First-principles data

CaPtIn2 (Cmcm) | PBEsol with spin–orbit coupling | superconducting temperature at other mu star (0.10) 0.00 K | superconducting temperature at other mu star (0.16) 0.00 K
Na$_{2}$S$_{2}$O$_{7}$ (P$\bar{1}$) | r2SCAN meta-GGA | vibrational free energy (50 K) 89 meV/atom | vibrational free energy (100 K) 87 meV/atom | vibrational free energy (200 K) 76 meV/atom | vibrational free energy (298 K) 58 meV/atom | vibrational free energy (600 K) -27 meV/atom | vibrational free energy (1000 K) -191 meV/atom
SrAg2CrF8 (P2/m) | r2SCAN+U (remark: has imaginary modes; without LO-TO splitting) | top optical phonon 519 cm⁻¹
cesium hydrogen sulfate (P21/c), n-type conduction | HSE06 with spin–orbit coupling | Seebeck coefficient at 600 K (doping 1e+18 per cm³) -491 μV/K | Seebeck coefficient at 600 K (doping 1e+19 per cm³) -296 μV/K | Seebeck coefficient at 600 K (doping 1e+20 per cm³) -122 μV/K
CdGa$_{4}$Sb$_{4}$S (R3m) | HSE06 with spin–orbit coupling | undoped Seebeck coefficient (300 K) -293 μV/K | undoped Seebeck coefficient (600 K) -191 μV/K | undoped Seebeck coefficient (900 K) -160 μV/K
Pd$_{3}$In$_{7}$ (Im$\bar{3}$m) | r2SCAN meta-GGA (remark: without LO-TO splitting) | top optical phonon 191 cm⁻¹
rock-salt SrO (Fm-3m), holes | PBEsol on HSE06 bands with spin–orbit coupling (remark: The power factor isn't converged with the carriers' mesh of wavevectors) | highest phonon energy 58 meV
CdAlSbS (R3m) | r2SCAN+rVV10 and r2SCAN | strongest infrared line 413 cm-1 | strongest infrared line's intensity 454 km/mol | total infrared intensity 1303 km/mol | highest polar longitudinal frequency 447 cm-1
Cs$_{2}$Pb(NO$_{3}$)$_{2}$Cl$_{2}$ (I4$_{1}$/amd) | r2SCAN meta-GGA | rms displacement along one axis at 298 K (Cs) 0.193 Å | rms displacement along one axis at 298 K (Pb) 0.128 Å | rms displacement along one axis at 298 K (N) 0.148 Å | rms displacement along one axis at 298 K (Cl) 0.181 Å | rms displacement along one axis at 298 K (O) 0.182 Å
Na2RuO3 (C2/c) | r2SCAN and HSE06 | highest polar longitudinal frequency 662 cm-1
Sr$_{3}$CaSe$_{4}$ (Cmmm), at a temperature of 300 K | r2SCAN+rVV10 | lattice thermal conductivity within one 100 nm grain (a) 5.6 W/(m K) | lattice thermal conductivity within one 100 nm grain (b) 5.1 W/(m K) | lattice thermal conductivity within one 100 nm grain (c) 6.1 W/(m K)
SrS$_{2}$ (I4/mcm), positive charge carriers (holes) | r2SCAN with spin–orbit coupling | Seebeck coefficient at 300 K (doping 1e+18 per cm³) 449 μV/K | Seebeck coefficient at 300 K (doping 1e+19 per cm³) 256 μV/K | Seebeck coefficient at 300 K (doping 1e+20 per cm³) 96 μV/K | Seebeck coefficient at 300 K (doping 1e+21 per cm³) 31 μV/K
GdFeO3 (Pnma) | r2SCAN+U and HSE06 | electronic permittivity 5.12 | ionic permittivity 20.4 | refractive index 2.26 | birefringence 0.041 | reflectance below the gap 0.150 | electronic polarisability 7.97 Å³ per formula unit
K$_{2}$Ba$_{3}$Cu$_{2}$Sb$_{2}$S$_{10}$ (C2/m) | r2SCAN with spin–orbit coupling (remark: The undoped crystal's own electrons and holes change the coefficient by 10 μV/K or more up to 10¹⁸ per cm³ at 900 K, and the second set's often at heavier doping and lower temperature too. Those values hang on the gap, and on giving electrons and holes the same relaxation time. r2SCAN usually makes a gap too narrow. HSE06 gives these bands a gap of 2.23 eV) | undoped carriers of each sign (900 K) 6.8e+16 per cm³
BaY$_{2}$Te$_{4}$ (Pnma), at a temperature of 600 K | r2SCAN+rVV10 | lattice thermal conductivity (a) 0.66 W/(m K) | lattice thermal conductivity (b) 1.4 W/(m K) | lattice thermal conductivity (c) 0.78 W/(m K)
SrCaZnSbAs (Cmc2$_{1}$), at a temperature of 300 K | r2SCAN+rVV10 | cubic forces at classical thermal displacements percent of harmonic 20 | four phonon percent of heat carrying phonons scattering 6 | tunnelling percent of conductivity 6